According to r²SCAN, PtSTe (space group Cm) (remark: doubtful: it includes the strain energy of another functional's geometry) has a formation energy of -0.26 eV per atom.
At the optB86b-vdW level, jacutingaite-type Pd2HgSe3 (remark: doubtful: it includes the strain energy of another functional's geometry) shows a formation energy of -0.31 eV per atom.